Calculated properties

formula	symmetry	system	method	average electron effective mass [mₑ]
In4P2AsSb	I-4	-	TASK	0.06
BiSbNb2O8	Cm	1 + 1 superlattice	WC	0.79